Within r2SCAN+rVV10, tetrakis(ethylmethylamido)hafnium adsorbed on a full inhibitor layer of butylphosphonic acid (bound by BuPO3H2 → PC4H10O3* + ½ H2; 5.4 per nm²) on bare Cu(111) (1.48 nm² cell) is found to have a d(N_mol···H_inh), shortest of 2.63 Å, a height of the precursor Hf atom above the topmost heavy atom of the undisturbed layer of 4.4 Å and a Bader charge of the adsorbate of 0.01 e.

Tetrakis(dimethylamido)hafnium adsorbed on a full inhibitor layer of butanal (bound by butanal → C4H7O* + ½ H2; 5.9 per nm²) on bare Mo(110) slab (slab cell with a surface area of 1.54 nm²) was studied in r2SCAN+rVV10, where its d(N_mol···H_inh), shortest equals 2.63 Å, its height of the precursor Hf atom above the topmost heavy atom of the undisturbed layer equals 3.2 Å and its Bader charge of the adsorbate equals 0.01 e.

Tetrakis(dimethylamido)hafnium adsorbed on a full inhibitor layer of diethyl sulfide (bound by Et2S → C2H5S* + C2H5*; 2.7 per nm²) on bare W(110) (1.48 nm² cell) was studied in r2SCAN+rVV10, where its d(N_mol···H_inh), shortest equals 2.45 Å, its height of the precursor Hf atom above the topmost heavy atom of the undisturbed layer equals 2.9 Å and its Bader charge of the adsorbate equals 0.01 e.

Tetrakis(dimethylamido)hafnium adsorbed on a full inhibitor layer of trichloro(propyl)silane (bound by Si(nPr)Cl3 + H* → SiC3H7Cl2* + HCl; 2.5 per nm²) on amorphous HfO2 with 6.7 OH per nm² (1.19 nm² cell) was studied in r2SCAN+rVV10 (remark: one patch of a glass that a learned potential made), where its d(N_mol···H_inh), shortest equals 2.42 Å, its height of the precursor Hf atom above the topmost heavy atom of the undisturbed layer equals 0.7 Å and its Bader charge of the adsorbate equals 0.02 e.